Formula & Space group & Case & Functional & Remark & Result \\
\hline
Ti11Co2NiC11 & P4/mmm & - & r2SCAN meta-GGA & - & bulk modulus B 242 GPa \\
scandium titanium manganese phosphide (Sc$_{3}$TiMnP$_{5}$) & P4/nmm & - & r2SCAN+rVV10 & - & atomic volume 19 Å³ per atom \\
CdI$_{2}$O & P2$_{1}$/c & - & r2SCAN+rVV10 & - & E$_{form}$ -0.7 eV per atom \\
MnIr2O5 & P63/mmc & - & r2SCAN+U & - & atomic volume 11 Å³ per atom \\
TiO(SO3) & P21/c & - & r2SCAN meta-GGA & - & density 3.01 g/cc; formation energy ΔE$_{cp}$ relative to the most competing phases 100 meV/atom; E$_{coh}$ 5.35 eV per atom \\
cubic nickel rhodite & - & - & HSE06 hybrid DFT & - & calculated min. direct gap 2.56 eV; density 7.15 g/cc; formation energy ΔE$_{cp}$ relative to the most competing phases -2 meV/atom \\
AsGa$_{2}$LiSe$_{2}$ & I-4m2 & light: 520, lifetime: 1, gap: HSE06, bands: semilocal & HSE06, with r2SCAN's spin-orbit correction & - & calculated band gap E$_{g}$ in the photovoltaic cell 1.70 eV \\
Ca$_{3}$Co$_{2}$LaN$_{4}$Ni$_{2}$ & P-4 & - & r2SCAN meta-GGA & - & atomic volume 15 Å³ per atom \\
cadmium polonide & P4$_{2}$/mnm & - & r2SCAN meta-GGA & - & E$_{form}$ -0.3 eV per atom \\
Cr$_{2}$O$_{12}$Si$_{5}$ & P-1 & - & r2SCAN+U & - & bulk modulus B 45 GPa \\
AsLaMnTe & Pmmn & (001)-oriented surface & r2SCAN+rVV10 & - & surface energy per unit area 0.5 J/m2 \\
hafnium vanadium carbide (HfV$_{2}$C) & I4/mmm & - & r2SCAN meta-GGA & - & magnetic moment per atom 0.0 μ_B/atom \\
LaNiO2 & C2/m & double counting: following, bands: r2scan, kelvin: 600 & r2SCAN+DMFT at 600 K & - & relative contribution of one type of magnetic ion to the states at the poorer band edge (DMFT) 71 % \\
manganese indium gallium arsenide (Mn$_{3}$InGaAs$_{4}$) & Pm & - & r2SCAN+rVV10 & the magnetic order is undecided & magnetic moment per atom 1.1 μ_B/atom \\
intermetallic Y$_{3}$Co$_{13}$Al$_{2}$ & Cmmm & - & r2SCAN meta-GGA & - & atomic volume 14 Å³ per atom \\
thorium protactinium zirconium antimonide (ThPaZr$_{2}$Sb$_{2}$) & I4mm & - & r2SCAN meta-GGA & - & atomic volume 26 Å³ per atom \\